Crystal & Space group & Method & Remark & Result & measured \\
\hline
intermetallic FeNiGa & P6$_{3}$/mmc, hexagonal & PBE & - & formation enthalpy -0.19 eV per atom & - \\
LiYbF$_{4}$ (lithium ytterbium fluoride) & I4$_{1}$/a, tetragonal & r2SCAN+rVV10 & - & formation enthalpy -3.88 eV per atom & - \\
GdZnAlTe4 & Pnma & r2SCAN+rVV10 & the magnetic order is undecided & highest magnetic moment on any atom 7.02 μB; saturation magnetic polarisation J$_{s}$ 0.00 T; lowest energy among non-FM spin configurations, referenced to FM 0.0 meV per magnetic atom & - \\
ordered Zr$_{0.25}$Ti$_{0.75}$Ni$_{3}$ & Pnnm, orthorhombic & r²SCAN & - & cell volume per atom 11.8 Å3/atom & - \\
thallium cadmium selenide (Tl$_{2}$Cd$_{3}$Se$_{4}$) & Ibam, orthorhombic & r2SCAN+rVV10 & - & net magnetization 0.00 μB/atom & - \\
scandium cobalt beryllium boride (ScCo$_{3}$BeB) & P6/mmm, hexagonal & r²SCAN & - & cell volume per atom 10.9 Å3/atom & - \\
cesium thallium fluoride (CsTl$_{4}$F$_{5}$) & I4/m, tetragonal & PBE & - & formation enthalpy -1.88 eV per atom & - \\
ordered Hg$_{0.5}$Cd$_{0.5}$Te & Pmc2$_{1}$, orthorhombic & r2SCAN+rVV10 & - & formation enthalpy -0.33 eV per atom & - \\
sodium aluminum phosphide (NaAlP$_{8}$) & C2, monoclinic & r2SCAN+rVV10 & - & calculated band gap 0.00 eV & - \\
Th2Zn17-type Y$_{2}$Fe$_{17}$ & - & r²SCAN & - & density 7.16 g/cm3; energy relative to competing phases 11 meV atom⁻¹; energy of cohesion 4.61 eV per atom; total DOS at the Fermi energy 0.49 per eV per atom & Y2Fe17 (Th2Ni17 type, P63/mmc): density 7.267 g/cm³ (X-ray density) \\
KHSO$_{4}$ (potassium bisulfate) & P2$_{1}$/m, monoclinic & r2SCAN+rVV10 & - & net magnetization 0.00 μB/atom & - \\
NaMnIO6 & P312 & r2SCAN+U & the magnetic order is undecided & net magnetization 0.33 μB/atom & - \\